compound & symmetry & system & theory & result \\
\hline
wurtzite AlN & P6$_{3}$mc & Cd substituting for Al, Q = +1, S = 1, ~C1 & PBEsol on HSE06 geometries & net spin on all the Al atoms 0.05 electrons; net spin on all the Cd atoms 0.12 electrons; net spin on all the N atoms 1.83 electrons \\
alpha-Al2O3 & R-3c & Y on Al's site next to Zr on Al's site, charge -1, spin 1, about C1 symmetry & DD-PBE0 on HSE06 geometries & net spin on all the Al atoms 0.06 electrons; net spin on all the O atoms 0.53 electrons; net spin on all the Y atoms 0.30 electrons; net spin on all the Zr atoms 1.11 electrons \\